{"compound": "CaReBr₆", "space_group": "R-3, #148", "method": "r²SCAN+rVV10 shifted to the HSE06 gap", "calculated onset above band gap [eV]": 0.12, "onset of direct absorption at 10 per μm [eV]": 2.85, "direct absorption at 589 nm [per μm]": 0.00, "efficiency of an ideal solar cell 0.5 μm thick by direct absorption [%]": 9.9}